Relaxed structures from a DFT study of the reaction IrCp(CO)2* → IrCp(CO)* + CO* on Ir(111) precovered with 5.6 NH per nm²

They can include metastable forms and reference structures, such as a clean host or a free molecule. Learned potentials proposed many of the starting structures, and made any amorphous part.

A slab (H9Ir150N9), relaxed in rev-vdW-DF2 with the first 100 atoms held:
168
Lattice="13.643 0 0 -6.8215 11.8152 0 0 0 30" pbc="T T F"
Ir 1.364 0.788 6
Ir 4.093 0.788 6
Ir 6.821 0.788 6
Ir 9.55 0.788 6
Ir 12.279 0.788 6
Ir 0 3.151 6
Ir 2.729 3.151 6
Ir 5.457 3.151 6
Ir 8.186 3.151 6
Ir 10.914 3.151 6
Ir -1.364 5.514 6
Ir 1.364 5.514 6
Ir 4.093 5.514 6
Ir 6.822 5.514 6
Ir 9.55 5.514 6
Ir -2.729 7.877 6
Ir 0 7.877 6
Ir 2.729 7.877 6
Ir 5.457 7.877 6
Ir 8.186 7.877 6
Ir -4.093 10.24 6
Ir -1.364 10.24 6
Ir 1.364 10.24 6
Ir 4.093 10.24 6
Ir 6.822 10.24 6
Ir 0 0 8.228
Ir 2.729 0 8.228
Ir 5.457 0 8.228
Ir 8.186 0 8.228
Ir 10.914 0 8.228
Ir -1.364 2.363 8.228
Ir 1.364 2.363 8.228
Ir 4.093 2.363 8.228
Ir 6.822 2.363 8.228
Ir 9.55 2.363 8.228
Ir -2.729 4.726 8.228
Ir 0 4.726 8.228
Ir 2.729 4.726 8.228
Ir 5.457 4.726 8.228
Ir 8.186 4.726 8.228
Ir -4.093 7.089 8.228
Ir -1.364 7.089 8.228
Ir 1.364 7.089 8.228
Ir 4.093 7.089 8.228
Ir 6.821 7.089 8.228
Ir -5.457 9.452 8.228
Ir -2.729 9.452 8.228
Ir 0 9.452 8.228
Ir 2.729 9.452 8.228
Ir 5.457 9.452 8.228
Ir 0 1.575 10.456
Ir 2.729 1.575 10.456
Ir 5.457 1.575 10.456
Ir 8.186 1.575 10.456
Ir 10.914 1.575 10.456
Ir -1.364 3.938 10.456
Ir 1.364 3.938 10.456
Ir 4.093 3.938 10.456
Ir 6.822 3.938 10.456
Ir 9.55 3.938 10.456
Ir -2.729 6.301 10.456
Ir 0 6.301 10.456
Ir 2.729 6.301 10.456
Ir 5.457 6.301 10.456
Ir 8.186 6.301 10.456
Ir -4.093 8.665 10.456
Ir -1.364 8.665 10.456
Ir 1.364 8.665 10.456
Ir 4.093 8.665 10.456
Ir 6.821 8.665 10.456
Ir -5.457 11.027 10.456
Ir -2.729 11.027 10.456
Ir 0 11.027 10.456
Ir 2.729 11.027 10.456
Ir 5.457 11.027 10.456
Ir 1.364 0.788 12.684
Ir 4.093 0.788 12.684
Ir 6.821 0.788 12.684
Ir 9.55 0.788 12.684
Ir 12.279 0.788 12.684
Ir 0 3.151 12.684
Ir 2.729 3.151 12.684
Ir 5.457 3.151 12.684
Ir 8.186 3.151 12.684
Ir 10.914 3.151 12.684
Ir -1.364 5.514 12.684
Ir 1.364 5.514 12.684
Ir 4.093 5.514 12.684
Ir 6.822 5.514 12.684
Ir 9.55 5.514 12.684
Ir -2.729 7.877 12.684
Ir 0 7.877 12.684
Ir 2.729 7.877 12.684
Ir 5.457 7.877 12.684
Ir 8.186 7.877 12.684
Ir -4.093 10.24 12.684
Ir -1.364 10.24 12.684
Ir 1.364 10.24 12.684
Ir 4.093 10.24 12.684
Ir 6.822 10.24 12.684
Ir 2.726 0.001 14.853
Ir 8.19 0.004 14.876
Ir 4.094 2.346 14.903
Ir 1.358 2.362 14.926
Ir 6.821 2.369 14.891
Ir 9.55 2.362 14.926
Ir 12.273 2.359 14.858
Ir -0.002 4.728 14.883
Ir 2.72 4.728 14.895
Ir 5.465 4.719 14.891
Ir 8.189 4.733 14.876
Ir -1.367 7.09 14.859
Ir 1.339 7.09 14.932
Ir 4.091 7.098 14.884
Ir 6.835 7.094 14.917
Ir 9.55 7.082 14.909
Ir 5.462 9.449 14.869
Ir -5.458 9.457 14.906
Ir -2.737 9.452 14.928
Ir -0.009 9.461 14.922
Ir 2.73 9.451 14.891
Ir -1.364 11.805 14.93
Ir 4.089 11.812 14.924
Ir 6.814 11.809 14.924
Ir -2.71 4.707 14.963
Ir 10.858 1.541 17.134
Ir -0.016 1.551 17.128
Ir 5.455 1.619 17.14
Ir 8.198 1.582 17.148
Ir 1.442 3.927 17.143
Ir 4.104 3.93 17.073
Ir 9.518 3.933 17.117
Ir -2.702 6.294 17.117
Ir 2.754 6.336 17.068
Ir 5.388 6.257 17.055
Ir 4.1 8.62 17.146
Ir -4.104 8.672 17.13
Ir -1.4 8.686 17.125
Ir 1.408 8.656 17.136
Ir -2.739 10.996 17.148
Ir 5.446 11 17.104
Ir -5.458 11.086 17.128
Ir 2.74 1.627 17.157
Ir 6.773 3.97 17.152
Ir 8.18 6.292 17.244
Ir 6.812 8.666 17.248
Ir 2.739 11.039 17.151
Ir -1.424 3.935 17.29
Ir 0.063 6.356 17.26
Ir -0.06 11.003 17.302
N 2.747 0.029 18.396
N 6.804 0.882 18.428
N 12.242 2.237 18.413
N 8.166 4.646 18.441
N 0.105 4.691 18.404
N -1.421 7.16 18.421
N 5.381 9.482 18.439
N 1.43 10.193 18.43
N 8.237 7.907 18.463
H 2.749 0.047 19.419
H 12.244 2.199 19.437
H 0.142 4.681 19.429
H -1.432 7.166 19.446
H 6.8 0.917 19.452
H 8.163 4.618 19.465
H 8.237 7.907 19.488
H 5.355 9.498 19.463
H 1.464 10.174 19.453
